DFT results

At the PBEsol on r2SCAN+rVV10 geometries level, rutile TiO2 with 4 interstitial H and 1 Ti vacancy in 8 formula units (most stable of the configurations tested, unstressed P1 structure, axes as in ideal rutile with a ≤ b) (remark: not checked against measurements) shows a mean Born effective charge of H along a of 0.75 e, a mean Born effective charge of H along b of 0.79 e and a mean Born effective charge of H along c of 0.65 e.